Computed values

GaZnScCa, slab cut parallel to the (110) plane, about 7 Å thick, with Mg for the outermost Ca | PBEsol | mean density of states in a window of roughly ±0.2 eV centred on E_F: 0.588 states/eV per atom
Pd₈Rh (space group I4/mmm, tetragonal), (110)-oriented surface, 11.6 Å film | HSEsol | mean density of states in a window of roughly ±0.2 eV centred on E_F: 1.046 states/eV per atom
NiLa₃Si₃ (space group Imm2, orthorhombic) | r2SCAN | mean density of states in a window of roughly ±0.2 eV centred on E_F: 0.737 states/eV per atom
In₈Zn (space group I4/mmm, tetragonal), (100)-oriented surface, 9.9 Å film | r2SCAN (remark: doubtful) | mean density of states in a window of roughly ±0.2 eV centred on E_F: 0.454 states/eV per atom
HfAu5 (space group Cmmm), (010) surface, 6.0 Å film | r2SCAN+SOC | mean density of states in a window of roughly ±0.2 eV centred on E_F: 0.736 states/eV per atom
Cu₄Pd₅W (space group P4/mmm, tetragonal) | SG4 | mean density of states in a window of roughly ±0.2 eV centred on E_F: 0.647 states/eV per atom
Ag₂Ca₃Ba₂ (space group C2/m, monoclinic) | r2SCAN | mean density of states in a window of roughly ±0.2 eV centred on E_F: 0.855 states/eV per atom
NiTaGe (space group Pnma, orthorhombic), (010)-oriented surface, 7.5 Å film | r2SCAN | mean density of states in a window of roughly ±0.2 eV centred on E_F: 0.712 states/eV per atom
AlPd₈Fe₂ (space group C2/m, monoclinic), (001)-oriented surface, 5.8 Å film | r2SCAN | mean density of states in a window of roughly ±0.2 eV centred on E_F: 0.624 states/eV per atom | spin polarization near E_F: -43.07 % | largest single-site spin moment (m_max): 3.617 Bohr magnetons
SrScAs (space group P4/nmm) | HSE06 | mean density of states in a window of roughly ±0.2 eV centred on E_F: 0.504 states/eV per atom
Cu₄U₂As₅ (space group I4/mmm, tetragonal), (101)-oriented surface, 3.9 Å film | PBEsol | mean density of states in a window of roughly ±0.2 eV centred on E_F: 1.461 states/eV per atom | spin polarization near E_F: 72.05 % | largest single-site spin moment (m_max): 1.173 Bohr magnetons
ZnNi₂Sc₂, slab cut parallel to the (010) plane, about 8 Å thick (on the ordered crystal's own axes), with Ir for the outermost Ni | HSE06 | mean density of states in a window of roughly ±0.2 eV centred on E_F: 0.444 states/eV per atom
Al₂Zn₄Sc₃ (space group C2/m, monoclinic), (010)-oriented surface, 4.3 Å film | r2SCAN (remark: doubtful: the cells may differ in a second way, such as a distortion that only some of them made, so their differences needn't come from the stated change) | mean density of states in a window of roughly ±0.2 eV centred on E_F: 0.850 states/eV per atom
PdBaSi₃ (space group I4mm, tetragonal), (100)-oriented surface, 6.6 Å film | MS-PBEl | mean density of states in a window of roughly ±0.2 eV centred on E_F: 0.521 states/eV per atom
MgY4Te5 (space group I4/m), (100) surface, 9.6 Å film | PBEsol | mean density of states in a window of roughly ±0.2 eV centred on E_F: 0.613 states/eV per atom
Pd₂LaMgGe₂ (space group P3̄m1, trigonal), (101̄0)-oriented surface, 3.7 Å film | v2-sregTM | mean density of states in a window of roughly ±0.2 eV centred on E_F: 0.646 states/eV per atom
CaMg5Cu2 (space group Immm), (010) surface, 12.3 Å film | HSE12s (remark: doubtful) | mean density of states in a window of roughly ±0.2 eV centred on E_F: 0.548 states/eV per atom
In₃Pd₄Mg₂ (space group P3̄m1, trigonal), (112̄0)-oriented surface, 9.1 Å film | vdW-DF2 | mean density of states in a window of roughly ±0.2 eV centred on E_F: 0.409 states/eV per atom
Co₂Fe (space group P3̄m1, trigonal), (101̄0)-oriented surface, 10.2 Å film | HSE06 | mean density of states in a window of roughly ±0.2 eV centred on E_F: 0.257 states/eV per atom | spin polarization near E_F: -9.94 % | largest single-site spin moment (m_max): 3.396 Bohr magnetons
MoRh4 (space group I4/m), (110) surface, 4.3 Å film | HSE06 | mean density of states in a window of roughly ±0.2 eV centred on E_F: 0.911 states/eV per atom
GaPd₇As₂ (space group I4/mmm, tetragonal), (100)-oriented surface, 7.9 Å film | TM | mean density of states in a window of roughly ±0.2 eV centred on E_F: 0.423 states/eV per atom
NiIr₄ (space group R3̄m, rhombohedral), (101̄1)-oriented surface, 7.0 Å film | HSE06 | mean density of states in a window of roughly ±0.2 eV centred on E_F: 0.898 states/eV per atom
MoTi₂Ge₆ (space group C222, orthorhombic), (001)-oriented surface, 6.7 Å film | LDA | mean density of states in a window of roughly ±0.2 eV centred on E_F: 0.955 states/eV per atom
In₄AuSb (space group R3̄m, rhombohedral), (112̄0)-oriented surface, 4.6 Å film | HSE06 (remark: doubtful) | mean density of states in a window of roughly ±0.2 eV centred on E_F: 0.358 states/eV per atom
InCuRhZr, slab cut parallel to the (110) plane, about 9 Å thick, with Ag for the outermost Cu | PBEsol | mean density of states in a window of roughly ±0.2 eV centred on E_F: 0.750 states/eV per atom
HfSc₂Mg (space group P4/mmm, tetragonal), (110)-oriented surface, 11.3 Å film | MGGAC | mean density of states in a window of roughly ±0.2 eV centred on E_F: 1.060 states/eV per atom
MnNiSn (space group P63/mmc), (10-10) surface, 11.2 Å film | PBEsol | mean density of states in a window of roughly ±0.2 eV centred on E_F: 0.756 states/eV per atom | spin polarization near E_F: -35.90 % | largest single-site spin moment (m_max): 3.451 Bohr magnetons
OsKOBr₄ (space group C2/m, monoclinic), 2D slab, 1 layer | LDA (remark: doubtful) | mean density of states in a window of roughly ±0.2 eV centred on E_F: 1.154 states/eV per atom | largest single-site spin moment (m_max): 0.000 Bohr magnetons
MnCoTe2 (space group P-4m2), sheet, 1 layer | rVV10 | mean density of states in a window of roughly ±0.2 eV centred on E_F: 0.733 states/eV per atom
Zn₂AuNi₃ (space group P4/mmm, tetragonal), (110)-oriented surface, 7.9 Å film | optPBE-vdW | mean density of states in a window of roughly ±0.2 eV centred on E_F: 0.518 states/eV per atom
Pd2Au (space group C2/c), (001) surface, 9.2 Å film | PBEsol | mean density of states in a window of roughly ±0.2 eV centred on E_F: 1.755 states/eV per atom
AlPt₅ (space group C2/m, monoclinic), (100)-oriented surface, 22.9 Å film | HISS | mean density of states in a window of roughly ±0.2 eV centred on E_F: 0.517 states/eV per atom